Calculated properties

1. Zn2SnO4 (P4122) with 6.25% of the Zn sites occupied by Si (1.5×10²¹ cm⁻³), charge-neutral periodic doping, site bonded to 4 oxygen atoms, cell fixed to the undoped r2SCAN lattice, dopant site symmetry 2, no spin-orbit interaction: TASK on r2SCAN geometries (remark: not checked against measurements; another form is close in energy, and other methods may prefer it) dopant-induced VB edge shift (host-core reference) -0.086 eV, Bloch character retained by the valence band edge 86 %, proportion of the VBM wavefunction residing on Si 0.0 %, doping-induced conduction band edge shift (aligned at the host cores) -0.297 eV, fraction of spectral weight preserved at the conduction band edge 96 %, Si contribution to the conduction band minimum 1.5 %
2. P vacancy point defect near the junction of InP(001) and In0.5Ga0.5As lattice-coherent with it in the plane, in InP, 5.2 Å from interface 1, bonded to 4 In atoms: hybrid DFT (HSE06) (remark: one site in one model) net spin magnetic moment in charge state +3 0.00 Bohr magnetons, shortest In···In separation across the vacancy, charge state +3 5.10 Å
3. wurtzite GaN in No. 186, Vac_Ga–F_i center, M_tot = 1 μ_B at q = +1, M_tot = 2 μ_B at q = 0: HISS (remark: the spin is unsure; may be a broken-symmetry spin state; the same atoms are lower as another defect; such values missed their lab check) relaxation energy in charge state +1, from the equilibrium geometry of charge state 0 0.75 eV, HR factor, q = +1, starting at the q = 0 geometry 19, effective vibrational energy ħΩ of the charge +1 state along the +1/0 configuration coordinate 35 meV, relaxation energy in charge state 0, from the equilibrium geometry of charge state +1 0.74 eV, HR factor, q = 0, starting at the q = +1 geometry 18, effective vibrational energy ħΩ of the charge 0 state along the +1/0 configuration coordinate 36 meV
4. wurtzite AlN, B_Al–Ge_Al center, charge +1, Cs symmetry, local vibrational mode: the 2nd highest of 2, in a phonon gap: RPBE at r2SCAN's lattice (remark: its lab check passed, but had no case like this) ν_harm 610 cm^-1
5. near-interface Si dangling bond (back bonds: 2 Si, 1 O) in HfSiO4 on Si(001), 0.7 Å into the Si from interface 1, the upper (001) face of Si against HfSiO4, total charge -1, reaction: Si-H → H in one of that atom's back bonds: r2SCAN + transition-state theory with a kT/h prefactor (remark: one path at one site in one model; a carrier stays in the bands, so the reacting atoms have another charge; the same calculation in HSE06 missed its lab check) log10 of the ZPE-corrected forward rate constant in s⁻¹ at 125 °C -11.1, log10 of the ZPE-corrected forward rate constant in s⁻¹ at 400 °C -1.0
6. Si0.5Ge0.5(100), with OH on each dimer's Si and H on its Ge, on alternate sides of the row, C atom (in C2H6Al; bonded to 3 H and Al; one of 2 alike) of the adsorbed product of the step O-H* + AlMe3 → O-AlMe2* + CH4, coverage 0.82 per nm²: HSE06 ΔSCF on r2SCAN+rVV10 geometries (remark: its lab check passed, but had no case like this; one random arrangement of the alloy; the product may have lower forms) C 1s BE (vs. E_vac of the adsorbate-free surface, one-point calibration to experiment) 288.65 eV
7. extra Y atom in PSG with P:Si = 1:8, in the +2 charge state, mean over the most stable site of each cell: DFT (r2SCAN) (remark: the glass is a bond-switching model; charge or spin leaves the guest in some cells; an electronic state is unsure) Y Bader charge 2.33 e, total magnetization 1 Bohr magnetons
8. corundum (Al2O3), Na_Al, charge +1, spin 3/2, about C3 symmetry, nucleus: Na with 6 O at 2.12 to 2.23 Å, part of the defect, 2.12 Å from the atom with the most spin: PBEsol on HSE06 geometries (remark: the ground state is unsure; the isotropic part lacks core polarization) isotropic hyperfine constant A_iso of ²³Na 0.69 MHz, anisotropic HFCC b for Na-23 (A_parallel = a + 2b) -0.18 MHz
9. gaseous P2, name: diphosphorus: G0W0@ωB97X-D3(BJ)//ωB97X-D3(BJ) binding energy of occupied level 1 counted down from the HOMO, degenerate levels counted once 10.5 eV, binding energy of occupied level 2 counted down from the HOMO, degenerate levels counted once 10.8 eV, binding energy of occupied level 3 counted down from the HOMO, degenerate levels counted once 15.3 eV
10. aqueous cleavage of the Si-C bond of Si(OH)3-C6H5 (a cluster model of a low-k film, as made or after a plasma) by acid hydrolysis with H3O⁺, extra explicit H2O: 3, etchant: 1 mol/L, pathway: direct, no adduct: r2SCAN-D4/SMD//B3LYP-D4 (remark: this method missed its lab check; probably too high, as the hydronium must stay beside the bond) overall free-energy barrier ΔG‡ (25 °C, largest climb from the reactants or any earlier minimum) 107.6 kJ/mol, log10 of the Eyring rate constant per bond (s⁻¹) at 25 °C and 1 M etchant -6.0
11. Al in No. 225, randomly placed Ru atoms on Al sites, N_defects/N_sites = 2.9/100: DFT (PBEsol) ρ_calc 3.04 g/cm^3, ΔV/V_0 vs. the defect-free crystal with equal site count (uncertainty ≥ 0.5 percentage points) -1.7 %
12. amorphous In-Ga-Zn oxide (In:Ga:Zn = 1:4:1), O atom (bonded to 2 Ga and 1 Zn; 3.43 Å from the defect) at an O vacancy (charge +2; the missing O was bonded to 2 Ga and 2 Zn; nearest metals Ga at 2.0 Å, Zn at 2.4 Å, Ga at 2.8 Å, Zn at 2.9 Å and Zn at 3.3 Å): DFT (r2SCAN) (remark: not checked against measurements; a learned potential made the glass; without the cell's charged background, about 0.2 eV higher per unit of positive charge; with the core hole its sign may differ) O 1s binding energy shift without final-state effects, relative to the O average in the defect-free film -0.40 eV, initial-state O 1s core-level binding energy shift relative to the same atom in the defect-free structure -0.49 eV
13. amorphous Ga-Zn oxide (Ga:Zn = 5:1), O atom (bonded to 3 Ga; 2.96 Å from the defect) at an O vacancy with one H 2.9 Å away (charge -1; as H on metal; the missing O was bonded to 3 Ga; the metals nearest to the vacant site are Ga at 1.6 Å, Ga at 1.6 Å, Ga at 2.1 Å, Ga at 3.4 Å and Ga at 3.4 Å): HSE06 on r2SCAN geometries (remark: such values missed their lab check; a learned potential made the glass; metals trap two of the electrons) ¹⁷O quadrupolar coupling constant C_Q 5.89 MHz
14. α-cristobalite SiO2(101) with 4.9 single silanols per nm², band of the antisymmetric C-H stretch of CH3 bonded to Hf (2 modes per cell) at the reacting site after the step O-H* + Hf(MeCp)2Me(OMe) → O-Hf(MeCp)Me(OMe)* + MeCpH, 1.6 nm² cell: r2SCAN+rVV10 (remark: such values missed their lab check in r2SCAN+rVV10; the product may have lower forms) intensity-weighted band centre (harmonic) 3072 cm^-1, anharmonic frequency (Morse estimate) 2942 cm^-1, harmonic band position after H → D exchange 2269 cm^-1
15. (111) face of TiN with NH filling all positions of the missing next nitrogen layer, I atom (in I3Ti; bonded to Ti; accepting an H bond from N; one of 3 alike) of the adsorbed product of the step N-H* + TiI4 → N-TiI3* + HI, areal coverage of 1.08 per square nanometer: PBEsol ΔSCF on r2SCAN+rVV10 geometries (remark: its lab check passed, but had no case like this; an idealized termination; the product may have lower forms) BE(I 3d5/2) relative to the Fermi edge with single-line experimental calibration 618.63 eV
16. monoclinic HfO2 in No. 14, Al_Hf–Ta_Hf center, charge -1, spin 1/2, about C1 symmetry, nucleus: Al with 6 O at 1.85 to 2.10 Å, part of the defect, 3.76 Å from the atom with the most spin: r2SCAN on HSE06 geometries (remark: the isotropic part lacks core polarization) a_iso(²⁷Al) 3.38 MHz, ²⁷Al anisotropic hyperfine constant b (A∥ = a + 2b) 0.45 MHz
17. hexagonal La2O3 in No. 164, Y_La, charge +1, spin 1/2, about C1 symmetry, nucleus: O with 5 La at 2.77 to 2.85 Å, 1 Y at 2.92 Å and 6 O at 2.96 to 3.14 Å, with the most spin: PBEsol on HSE06 geometries isotropic ¹⁷O hyperfine constant A_iso -15.8 MHz, axial component of the ¹⁷O hyperfine tensor, (A∥ − A_iso)/2 -65.0 MHz, ¹⁷O NQCC -7.94 MHz, local spin population from Voronoi analysis 0.470 electrons
18. pristine copper (111) substrate, Cl atom (in Cl3Mo; bonded to Mo, and to 2 Cu of the surface) of the adsorbed product of the step MoCl4* → MoCl3* + Cl* (earlier: MoCl5 dissociates at its bond to Cl), areal coverage of 1.14 per square nanometer: r2SCAN ΔSCF on r2SCAN+rVV10 geometries (remark: its lab check passed, but had no case like this; the product may have lower forms) BE(Cl 2p3/2) relative to the Fermi edge with single-line experimental calibration 198.50 eV
19. a-InGaO (In:Ga = 1:1), O atom (bonded to 3 Ga; 2.92 Å from the defect) at an O vacancy holding one H (charge +1; as H on metal; the missing O was bonded to 3 Ga; nearest metals Ga at 1.7 Å, Ga at 2.0 Å, Ga at 2.3 Å, Ga at 3.3 Å and In at 3.5 Å): DFT (r2SCAN) (remark: not checked against measurements; a learned potential made the glass; without the cell's charged background, about 0.2 eV higher per unit of positive charge; with the core hole its sign may differ) O 1s binding energy shift without final-state effects, relative to the O average in the defect-free film 0.53 eV, initial-state O 1s core-level binding energy shift relative to the same atom in the defect-free structure 0.04 eV
20. W interstitial in a-HfO2, in the +4 charge state, mean over the most stable site of each cell: DFT (r2SCAN) (remark: this method missed its lab check; a learned potential made the glass) distance from W to its nearest neighbor 1.84 Å
21. fifth transition state in the aqueous cleavage of the Zr-O bond of Zr(OH)3-OSi(OH)3 (a cluster model of a silicate of Zr) by H2O2 (keeping its O-O bond), 3 further explicit waters, etchant at 1 mol/L, a path on which the metal first binds the new group; at this point: Zr-O breaks: ωB97M-V/SMD//B3LYP-D4 WBI of the Zr–O bond to the leaving group 0.07, net atomic charge of the zirconium centre from intrinsic atomic orbitals 1.74 e, IAO charge q(O) of the leaving atom -0.90 e
22. gaseous SbH2(OMe), name: dihydrido(methoxo)antimony: binary-encounter-Bethe (BEB) theory on G0W0 levels//ωB97X-D3(BJ) (remark: not checked against measurements) electron-impact ionisation rate coefficient for Maxwellian electrons at kT = 2 eV 3.1e-16 m³/s, electron-impact ionisation rate coefficient for Maxwellian electrons at kT = 3 eV 2.5e-15 m³/s, electron-impact ionisation rate coefficient for Maxwellian electrons at kT = 5 eV 1.6e-14 m³/s, electron-impact ionisation rate coefficient for Maxwellian electrons at kT = 10 eV 7.7e-14 m³/s
23. F on O's site in amorphous In-Ga-Zn oxide (In:Ga:Zn = 1:3:6), at an O site originally bonded to Zn at 1.92 Å, Zn at 1.97 Å, Ga at 2.03 Å, In at 2.23 Å: HSE06 (relaxed in HSE06) (remark: a learned potential made the glass; not checked against measurements; one site in one model; a lower form of another sort isn't counted) Fermi level, counted upwards from the conduction band minimum, at which the ion takes two electrons and parts into a neutral O vacancy and a distant ion (charge +1) 0.39 eV
24. wurtzite ZnO in P63mc, Pt on Zn's site, net spin 0 μB at charge 0 and 1 μB at charge -1, in a metastable form at charge 0: HISS (remark: this method missed its lab check) ε(0/-) − E_v 2.79 eV, E_c − ε(0/-) 0.67 eV